When Cd₆Zn₄S₆Te₃Se (P1, no. 1) is calculated with PET-OMAD-S (machine-learned potential), the polycrystalline transverse sound velocity is 1.988 km/s and the Debye characteristic temperature from elastic data is 226.8 K.